Simulation summary

crystal & symmetry & system & functional & remark & isotropic hf interaction constant a of ⁶⁹Ga [MHz] & ⁶⁹Ga anisotropic hyperfine parameter b (A∥ = a + 2b) [MHz] \\
\hline
wurtzite GaN & P63mc & P on N's site next to interstitial H, charge 0, spin 1/2, about Cs symmetry, nucleus: Ga with 3 N at 1.92 to 1.94 Å, 1 H at 2.09 Å and 1 P at 2.24 Å, 2.09 Å from the atom with the most spin & PBEsol on HSE06 geometries & this charge is never the stable one; the isotropic part lacks core polarization & 137 & 10.2 \\